Computed values

Within r2SCAN+rVV10, a Hf atom (bonded to H, 6 C and 2 Cl, and to 3 Ru of the surface) of intact adsorbed HfCp2Cl2 on bare Ru(0001) (coverage 0.99 per nm²) (remark: partly dissociated, with a bond stretched by over 18%) is found to have a length of the Hf–H bond of 2.15 Å, a shortest Hf–C bond of 2.51 Å, a longest Hf-C bond distance of 2.66 Å, a length of the Hf–Cl bond of 2.56 Å, a shortest Hf–Ru_surf bond distance of 2.58 Å and a d_max(Hf–Ru_surf) of 3.22 Å.